{"compound": "initially unpassivated, dimerized silicon (100) in the buckled p(2×2) structure, after adsorbing 1.7 nitrogen atoms per nm²", "system": "reaction NH3(g) → N(surface) + 3/2 H2(g), A = 1.18 nm² per surface cell", "method": "HSE06//r²SCAN+rVV10", "remark": "r2SCAN+rVV10 missed its lab check on metals; a rebuilt layer, which a real surface needn't reach", "mean reaction energy (from zero up to this coverage) [eV]": 0.06}